r2SCAN+rVV10 run on polar orthorhombic (Pca21) ZrO2 with S on 1.56% of the anion sites, stress-free, Zr32O63S cell finished: average Bader charge of Zr = 2.68 e, average Bader charge of O = -1.34 e, average Bader charge of S = -1.12 e
r2SCAN+rVV10 run on antipolar orthorhombic (Pbca) ZrO2 with N on 3.12% of the anion sites and H on 3.12% of the anion sites, σ = 0, Zr32O60N2H2 supercell finished: average Bader charge of Zr = 2.67 e, average Bader charge of O = -1.35 e, average Bader charge of N = -1.67 e, average Bader charge of H = -0.65 e
r2SCAN+rVV10 run on P42/nmc Hf0.5Zr0.5O2 containing 6.25 cation% La, 3.12 cation% Ce and compensating vacancies on 1.56% of O sites, σ = 0, single SQS configuration, Zr15Hf14La2CeO63 finished: average Bader charge of Zr = 2.69 e